Computed values

## K2Sc2Se3S (P21/m)
r2SCAN+rVV10 results
Fröhlich coupling α of the holes: 1.51
binding of the holes' large polaron: 53.6 meV
mean energy of the longitudinal polar phonons: 35 meV
static permittivity behind the polarons: 13.1